## Sc8C3N (space group R-3m), neutral interstitial hydrogen, 48-atom supercell, elemental reference states
PET-OMAD-S (machine-learned potential) results
formation energy: -1.07 eV